DFT results

[rev-vdW-DF2] Pt₅Ru in P4/mmm, (101) surface, 8.0 Å film: electronic density of states near the Fermi level (within about 0.2 eV) = 1.542 states/eV per atom
[LDA] Ag4Zn5 in I4/mmm: electronic density of states near the Fermi level (within about 0.2 eV) = 0.242 states/eV per atom
[LDA] Al₃MoTi₂, (100)-oriented film, about 8 Å thick (on the ordered crystal's own axes), with Si for the outermost Al: electronic density of states near the Fermi level (within about 0.2 eV) = 0.648 states/eV per atom
[GAM] CoGe₂Hf in P4/nmm: electronic density of states near the Fermi level (within about 0.2 eV) = 0.564 states/eV per atom
[vdW-DF2] plutonium sesquioxide in P3̄m1, (0001) surface, 11.7 Å film (remark: doubtful): electronic density of states near the Fermi level (within about 0.2 eV) = 1.478 states/eV per atom, spin polarisation near the Fermi level = 100 %
[HSE06] Cu₂MgY₂ in P4/mbm, (100) surface, 3.8 Å film (remark: doubtful): electronic density of states near the Fermi level (within about 0.2 eV) = 0.620 states/eV per atom
[PBEsol] Hf₃Pd₅ in P4/mmm, (110) surface, 4.8 Å film: electronic density of states near the Fermi level (within about 0.2 eV) = 0.855 states/eV per atom
[r2SCAN] L12 Ni₃Pt in Pm3̄m, (111) surface, 8.3 Å film: electronic density of states near the Fermi level (within about 0.2 eV) = 0.919 states/eV per atom, spin polarisation near the Fermi level = -75.98 %, highest spin magnetic moment among all atomic sites = 0.941 μ_B, orbital contribution to the magnetic moment of the most magnetic element = 0.039 μ_B